DFT results

- a-HfO₂ with an OH site density of 6.7 sites/nm², reaction [C4H4N]* + HfCp(NMe2)3 → NMe2* + [C4H4N]Hf(C5H5)(NMe2)2 (HfCp(NMe2)3 = (cyclopentadienyl)tris(dimethylamido)hafnium) at a full inhibitor layer of pyrrole (bound by pyrrole + OH* → C4H4N* + H2O; 3.3 per nm²), 1.19 nm² periodic slab, gas held at 10 Pa: transition-state theory on ωB97M-V//r2SCAN+rVV10 (remark: not checked against measurements; one patch of a glass that a learned potential made; with estimated vibrations) Arrhenius desorption energy E_des of the gaseous product, T = 250 °C 1.23 eV, decadic logarithm of the rate constant for release of the gaseous product from the surface in s⁻¹ at 250 °C 9.3
- (0001) face of 4H-SiC with a single OH on every outermost silicon, reaction Mo(CO)6 → Mo(CO)5* + CO, 0.98 nm² periodic slab, gas held at 10 Pa: transition-state theory on ωB97M-V//r2SCAN+rVV10 (remark: not checked against measurements; on the hexagonally stacked one of this polytype's two terraces) Arrhenius desorption energy E_des of the gaseous product, T = 250 °C 0.08 eV, decadic logarithm of the rate constant for release of the gaseous product from the surface in s⁻¹ at 250 °C 13.0
- TiN(111) covered by a complete O layer continuing the N sublattice, with H on one third of the O atoms, reaction O-H* + HfCl4 → O-HfCl3* + HCl, 0.93 nm² periodic slab, gas held at 10 Pa: transition-state theory on rev-vdW-DF2//r2SCAN+rVV10 (remark: not checked against measurements; other bonds change too) Arrhenius desorption energy E_des of the gaseous product, T = 250 °C 0.15 eV, decadic logarithm of the rate constant for release of the gaseous product from the surface in s⁻¹ at 250 °C 12.9
- methylated amorphous SiO₂ with 2.8 Si-CH₃/nm² and 1.4 OH/nm² (model of SiOCH), reaction O-H* + HfCpCl3 → O-Hf(C5H5)Cl2* + HCl (HfCpCl3 = trichloro(cyclopentadienyl)hafnium), 1.45 nm² periodic slab, gas held at 10 Pa: transition-state theory on rev-vdW-DF2//r2SCAN+rVV10 (remark: not checked against measurements; one patch of a glass that a learned potential made; the slab may have a lower form) Arrhenius desorption energy E_des of the gaseous product, T = 250 °C 0.21 eV, decadic logarithm of the rate constant for release of the gaseous product from the surface in s⁻¹ at 250 °C 12.8
- a-Al₂O₃ with an OH site density of 7.2 sites/nm², reaction OH* + BuNH2 → C4H10N* + H2O (BuNH2 = butylamine), 1.11 nm² periodic slab, gas held at 10 Pa: transition-state theory on rev-vdW-DF2//r2SCAN+rVV10 (remark: not checked against measurements; one patch of a glass that a learned potential made; the slab has a lower form) Arrhenius desorption energy E_des of the gaseous product, T = 250 °C 0.66 eV, decadic logarithm of the rate constant for release of the gaseous product from the surface in s⁻¹ at 250 °C 10.1
- a-Si₃N₄ with 4.3 NH₂/nm² and 4.3 NH/nm², reaction N-H* + MoOF4 → N-MoOF3* + HF at a full inhibitor layer of acetylacetone (enol) (bound by Hacac + NH2* → C5H7O2* + NH3; 3.4 per nm²), 1.16 nm² periodic slab, gas held at 10 Pa: transition-state theory on HSE06-D3(BJ)//r2SCAN+rVV10 (remark: not checked against measurements; its edge-sharing tetrahedra may be unusually reactive; one patch of a glass that a learned potential made; the slab has a lower form; with estimated vibrations) Arrhenius desorption energy E_des of the gaseous product, T = 400 °C 0.19 eV, decadic logarithm of the rate constant for release of the gaseous product from the surface in s⁻¹ at 400 °C 12.8
- hydroxylated m-ZrO₂(1̄11) with 4.5 bridging OH/nm², reaction OH* + BuSH → SBu* + H2O (BuSH = butanethiol), 1.33 nm² periodic slab, gas held at 10 Pa: transition-state theory on optB88-vdW//r2SCAN+rVV10 (remark: not checked against measurements) Arrhenius desorption energy E_des of the gaseous product, T = 250 °C 0.99 eV, decadic logarithm of the rate constant for release of the gaseous product from the surface in s⁻¹ at 250 °C 6.9
- a-Ta₂O₅ with an OH site density of 4.7 sites/nm², reaction Mo(cht)(CO)3 → Mo(cht)(CO)2* + CO (Mo(cht)(CO)3 = tricarbonyl(cycloheptatriene)molybdenum), 1.27 nm² periodic slab, gas held at 10 Pa: transition-state theory on optB88-vdW//r2SCAN+rVV10 (remark: not checked against measurements; one patch of a glass that a learned potential made; other bonds change too; the slab has a lower form) Arrhenius desorption energy E_des of the gaseous product, T = 250 °C 0.43 eV, decadic logarithm of the rate constant for release of the gaseous product from the surface in s⁻¹ at 250 °C 11.2
- bare Ru(0001) surface, reaction C2H5O* + H2 → EtOH + H* at a full inhibitor layer of ethanol (bound by EtOH → C2H5O* + ½ H2; 5.7 per nm²), 1.57 nm² periodic slab, gas held at 10 Pa: transition-state theory on optB88-vdW//r2SCAN+rVV10 (remark: r2SCAN+rVV10 missed its lab check on layers' densities and losses) Arrhenius desorption energy E_des of the gaseous product, T = 250 °C 0.58 eV, decadic logarithm of the rate constant for release of the gaseous product from the surface in s⁻¹ at 250 °C 11.9
- OH-terminated a-WO₃ (4.1 OH/nm²) as a model for tungsten native oxide, reaction O-H* + SiMe2(NMe2)2 → O-SiMe2(NMe2)* + HNMe2 (with further changes of bonds; SiMe2(NMe2)2 = bis(dimethylamino)dimethylsilane), 1.46 nm² periodic slab, gas held at 10 Pa: transition-state theory on optB88-vdW//r2SCAN+rVV10 (remark: not checked against measurements; one patch of a glass that a learned potential made; other bonds change too) Arrhenius desorption energy E_des of the gaseous product, T = 250 °C 0.48 eV, decadic logarithm of the rate constant for release of the gaseous product from the surface in s⁻¹ at 250 °C 11.5
- Cu₂O(100) with bridging OH at an areal density of 5.6/nm², standing in for copper's native oxide, reaction O-H* + Si(nPr)(OMe)3 → O-Si(nPr)(OMe)2* + MeOH (Si(nPr)(OMe)3 = trimethoxy(propyl)silane), 1.43 nm² periodic slab, gas held at 10 Pa: transition-state theory on HSE06-D3(BJ)//r2SCAN+rVV10 (remark: not checked against measurements) Arrhenius desorption energy E_des of the gaseous product, T = 250 °C 0.43 eV, decadic logarithm of the rate constant for release of the gaseous product from the surface in s⁻¹ at 250 °C 12.3
- bare Cu(111) surface, reaction C5H4N* + H2O → pyridine + OH* at a full inhibitor layer of pyridine (bound by pyridine → C5H4N* + ½ H2; 4.7 per nm²), 1.48 nm² periodic slab, gas held at 10 Pa: transition-state theory on r2SCAN+rVV10 (remark: this method missed its lab check on layers' densities and losses) Arrhenius desorption energy E_des of the gaseous product, T = 250 °C 0.58 eV, log10 of the frequency factor for desorption of the gaseous product in s⁻¹ at 250 °C 17.3, decadic logarithm of the rate constant for release of the gaseous product from the surface in s⁻¹ at 250 °C 11.7
- bare Mo(110) surface, reaction C3H10NSi* + H2 → C3H11NSi + H* at a full inhibitor layer of hexamethyldisilazane (bound by SiMe3(NHSiMe3) → SiC3H10N* + SiC3H9*; 1.3 per nm²), 1.54 nm² periodic slab, gas held at 10 Pa: transition-state theory on optB88-vdW//r2SCAN+rVV10 (remark: r2SCAN+rVV10 missed its lab check on layers' densities and losses) Arrhenius desorption energy E_des of the gaseous product, T = 250 °C 1.23 eV, decadic logarithm of the rate constant for release of the gaseous product from the surface in s⁻¹ at 250 °C 6.2
- bare Co(0001), reaction [C2H5O]* + HfCl4 → Cl* + [C2H5O]HfCl3 at a full inhibitor layer of ethanol (bound by EtOH → C2H5O* + ½ H2; 5.4 per nm²), less one molecule per cell,, 1.47 nm² cell, gas at 10 Pa: transition-state theory on rev-vdW-DF2//r2SCAN+rVV10 (remark: not checked against measurements; other bonds change too; the reference layer relaxed to a lower form; with estimated vibrations) Arrhenius desorption energy E_des of the gaseous product, T = 250 °C 0.58 eV, decadic logarithm of the rate constant for release of the gaseous product from the surface in s⁻¹ at 250 °C 12.6
- a-TiO₂ with an OH site density of 4.1 sites/nm², reaction O-H* + Ru(EtCp)2 → O-Ru(EtCp)* + EtCpH (Ru(EtCp)2 = bis(ethylcyclopentadienyl)ruthenium) at a full inhibitor layer of bis(dimethylamino)dimethylsilane (bound by SiMe2(NMe2)2 + H* → SiC4H12N* + C2H7N; 2.0 per nm²), less one molecule per cell,, 1.46 nm² periodic slab, gas held at 10 Pa: transition-state theory on HSE06-D3(BJ)//r2SCAN+rVV10 (remark: not checked against measurements; one patch of a glass that a learned potential made; with estimated vibrations) Arrhenius desorption energy E_des of the gaseous product, T = 250 °C 1.29 eV, decadic logarithm of the rate constant for release of the gaseous product from the surface in s⁻¹ at 250 °C 5.8
- hydroxylated wurtzite ZnO(0001), with 5.6 bridging OH per nm², reaction O-H* + Hf(NMe2)4 → O-Hf(NMe2)3* + HNMe2 (Hf(NMe2)4 = tetrakis(dimethylamido)hafnium), 1.08 nm² cell, gas at 10 Pa: transition-state theory on optB88-vdW//r2SCAN+rVV10 (remark: not checked against measurements; the polar slab has an unscreened field) Arrhenius desorption energy E_des of the gaseous product, T = 250 °C 0.71 eV, decadic logarithm of the rate constant for release of the gaseous product from the surface in s⁻¹ at 250 °C 11.5